crystal & symmetry & system & method & remark & result \\
\hline
monoclinic Ba2BiTaO6 & - & biaxial ε_∥ = +1%, (100) plane & DFT-PBEsol & - & static dielectric constant 123.3 \\
Zr3Au2Ga & P4/mmm, no. 123 & - & PET-OMat-S (machine-learned potential) & - & bulk modulus 117 GPa \\
PbS2 & I4/mcm & +1.2% uniaxial strain along [100] & DFT (LDA) & - & volume 22.2 Å³ per atom \\
LiGaSSe & I212121 & -3% biaxial strain in the (010) plane & DFT-HSE06 & doubtful: two programs disagree under PBEsol & shortest distance from Ga to its first shell of neighbours 2.281 Å \\
Mo3S5Te & P31m, no. 157 & constrained to the Hf3S5Te lattice & DFT (LDA) & doubtful: a control may not isolate what it is meant to, or may not be quite as described & density of states within about 0.2 eV of the Fermi level 0.651 states/eV per atom \\
InGaAlP3 & P3m1 & - & SCAN+rVV10 & - & volume 21.8 Å³ per atom \\
β-As2Te3 & R-3m & -4.5% uniaxial strain along [0001], other dimensions held & DFT (LDA) & - & lowest optical phonon at the zone centre (negative if imaginary) 52.52 cm⁻¹ \\
NbRhCu & I4mm, no. 107 & - & DFT-PBEsol & without LO-TO splitting & highest zone-center phonon frequency 237 cm⁻¹ \\
Cs2Na2Mg4As3P & I4mm & - & HSE12s & - & calculated band gap 1.44 eV \\
Ni3GaSi2 & P6/mmm, no. 191 & - & AM05 & - & density of states within about 0.2 eV of the Fermi level 0.338 states/eV per atom \\
TiMo5 & Cmmm, no. 65 & - & optPBE-vdW & - & density of states within about 0.2 eV of the Fermi level 0.603 states/eV per atom \\
CoNiCu & I4mm & - & DFT-PBEsol & - & elastic constant C12 84.88 GPa; elastic constant C13 170.5 GPa; elastic constant C33 275.0 GPa; elastic constant C44 134.1 GPa; largest spin moment on one atom 1.671 μB; Poisson's ratio (Hill average) 0.301 \\